First-principles data

Q: What does DFT (PBEsol) give for a (001) slab of NiSi (slab thickness of about 14 Å)?
A: The lattice constant a is 3.355 Å, the lattice constant b is 5.112 Å, the mean distance to the nearest neighbour is 2.259 Å and the height between the outermost atoms is 12.32 Å.

Q: What does PBE+D3(BJ) give for an indium-for-tantalum substitution (In_Ta) in TaWS2Se2 (No. 187) (substitution level 1/4)?
A: The substitution energy is 4.0 eV.

Q: What does DFT (PBEsol) give for Pb6S5Se (No. 12)?
A: The volume is 26 Å³/atom.

Task: estimate the MACE-MPA-0 (machine-learned potential) result for AgInMgSr (No. 139).
Answer: formation energy -0.2 eV/atom

Task: estimate the DFT (PBE) result for NiPtGeSi (No. 26) (remark: doubtful: it includes the strain energy of another functional's geometry).
Answer: formation energy -0.5 eV/atom

Q: What does DFT (PBE) give for HfBa2O4 (0 0 1) (No. 139) (6.8-Å-thick slab)?
A: The surface energy is 0.5 J/m2.

Q: What does PBE+D3 give for ordered In0.5Ga0.5Bi (No. 156) (remark: doubtful)?
A: The density of states within about 0.2 eV of the Fermi level is 0.093 states/eV per atom.

Q: What does DFT-LDA give for Bi2O2Se (1 0 1) (No. 139) (7.4-Å-thick slab)?
A: The ionization energy is 4.9 eV.
In the lab, Bi2O2Se (I4/mmm) shows an ionisation energy of 5.1 eV (n-type, valence band level).

Task: estimate the LAK result for Ni3Cu (No. 221) (remark: doubtful: it includes the strain energy of another functional's geometry).
Answer: energy of mixing from Ni and Cu in the Fm-3m structure 78.16 meV/atom

Task: estimate the r2SCAN meta-GGA result for cinnabar CdTe (10-10) (17.0-Å-thick slab).
Answer: surface energy 0.5 J/m2

Task: estimate the HSE06 hybrid DFT result for a neutral vacant tellurium site (Va_Te) in a sheet of MoSTe (+1% in-plane biaxial strain, 36-atom supercell).
Answer: calculated widest gap near the Fermi level 1.076 eV and calculated gap between filled and empty levels 1.076 eV

Q: What does AM05 give for ordered Zr0.75Ti0.25Re2 (No. 156) (remark: doubtful: it includes the strain energy of another functional's geometry)?
A: The formation energy is -0.3 eV/atom.

Task: estimate the DFT (PBE) result for a titanium-for-zirconium substitution (Ti_Zr) (site 2 of 2) in MoZr3N4 (No. 187) (substitution level 1/12).
Answer: density of states within about 0.4 eV of the Fermi level 0.542 states/eV per atom

Q: What does DFT (PBEsol) give for GaInO3 (0001) (No. 148) (14.1-Å-thick slab)?
A: The surface energy is 1.2 J/m2.

Task: estimate the DFT-LDA result for C54-TiSi2 (0 0 1) (10.7-Å-thick slab).
Answer: work function 3.9 eV
Experimentally, TiSi2 (Fddd) has a work function of 4 eV.

Task: estimate the DFT (PBEsol) result for the (001) surface of BaSi (Cmcm) (10.2 Å film).
Answer: mean distance to the nearest neighbour 2.864 Å, distance between the film's outermost nuclei 8.832 Å and shortest distance between two atoms 2.372 Å

Q: What does HSE06@PBE give for CdS (No. 164)?
A: The calculated widest gap near the Fermi level is 1.499 eV and the calculated gap between filled and empty levels is 1.499 eV.
In the lab, CdS (P63mc) shows a band gap of 2.4 eV (295 K).

Q: What does DFT (PBEsol) give for a neutral S vacancy (site 3 of 3) in Mo4GaSe4S4 (Cm) (26-atom cell, from the pure elements)?
A: The formation energy is 4.1 eV.

Task: estimate the DFT (PBEsol) result for MgC2 (0 0 1) (No. 139) (8.4-Å-thick slab) (remark: doubtful: it includes the strain energy of another functional's geometry).
Answer: surface energy 1.2 J/m2

Task: estimate the r²SCAN+D3(BJ) result for a nanosheet of InBiSe3 (No. 12) (2-layer stack).
Answer: electron affinity 5.2 eV

Q: What does DFT-LDA give for the (010) surface of ZrTiO4 (P21/m) (7.2 Å film)?
A: The electron affinity is 4.2 eV.

Task: estimate the r2SCAN meta-GGA result for an arsenic-for-sulfur substitution (As_S) in a sheet of WS2 (substitution level 1/24) (remark: doubtful).
Answer: substitution energy 2.3 eV

Q: What does PET-OMAD-S (machine-learned potential) give for GaIn4As2Sb3 (No. 8)?
A: The formation energy is -0.1 eV/atom.

Task: estimate the r2SCAN meta-GGA result for a neutral magnesium antisite on the lead site (Mg_Pb) in PbMg4P2As2 (No. 123) (36-atom cell, μ_i = μ_i(pure element)).
Answer: formation energy -0.4 eV

Task: estimate the MACE-MPA-0 (machine-learned potential) result for ordered AlP0.25As0.75 (No. 8).
Answer: shear modulus (Hill average) 37.10 GPa and Young's modulus (Hill average) 97.54 GPa

Task: estimate the r2SCAN meta-GGA result for Ni6Pd3CoFeMn (No. 6).
Answer: density of states within about 0.4 eV of the Fermi level 0.712 states/eV per atom, spin polarisation near the Fermi level -61.68 % and largest spin moment on one atom 3.780 μB

Task: estimate the PBE+D3(BJ) result for a sheet of CuSnO2 (P4mm) (4 layers) (remark: doubtful).
Answer: density of states within about 0.2 eV of the Fermi level 0.382 states/eV per atom

Task: estimate the revPBE result for MgZnO2 (P4/mmm).
Answer: volume 10 Å³/atom

Task: estimate the PW91 result for VTaC (11-20) (No. 156) (4.5-Å-thick slab).
Answer: work function 3.7 eV

Task: estimate the r2SCAN meta-GGA result for a neutral vacant aluminum site (Va_Al) (site 3 of 3) in Al2O3 (No. 148) (supercell size: 40 atoms).
Answer: net spin moment of the cell 3 μB and largest spin moment on one atom 0.576 μB

Q: What does DFT (PBE) give for a nanosheet of PbBr2 (No. 164) (1-layer) (remark: doubtful: it includes the strain energy of another functional's geometry)?
A: The formation energy is -1.0 eV/atom.

Q: What does WC give for the (0001) surface of hcp Ag (P63/mmc) (14.5 Å film)?
A: The work function is 4.5 eV.
Experiment gives Ag (phase not stated) a work function of 4.3 eV (average of many determinations).